rhombohedral VCrC₂ (R3̄m)
functional: r2SCAN
bare conduction-electron plasma energy E_p: 2.72 eV
lowest bulk plasmon energy: 12.51 eV
solar absorptance at zero transmittance: 43 %
visible light transmittance of a 10 nm film: 15 %
mean imaginary dielectric constant ε₂ due to interband transitions at wavelengths of 800 to 2500 nm: 39